DFT results

Within r²SCAN, orthorhombic Nb$_3$NiSi$_2$ (space group Pmc2$_1$) is found to have a ρ$_{calc}$ of 7.28 g/cm3, a formation energy with respect to competing phases of 34 meV atom⁻¹, a crystal binding energy relative to isolated atoms of 6.23 eV per atom and a D(E$_F$) of 0.53 per eV per atom.
Within r²SCAN, NiZrWN4 (space group Pnma) (no spin) is found to have a ρ$_{calc}$ of 7.68 g/cm3, a crystal binding energy relative to isolated atoms of 5.93 eV per atom and a D(E$_F$) of 0.508 per eV per atom.
tetragonal V$_2$OI$_2$ (space group I4/mmm) was studied in r2SCAN+rVV10, where its ρ$_{calc}$ equals 5.29 g/cm3, its formation energy with respect to competing phases equals 179 meV atom⁻¹ and its crystal binding energy relative to isolated atoms equals 4.38 eV per atom.
hexagonal LiCaNb$_3$O$_6$ (space group P$\bar{6}$c2) was studied in r²SCAN, where its ρ$_{calc}$ equals 5.53 g/cm3 and its crystal binding energy relative to isolated atoms equals 6.41 eV per atom.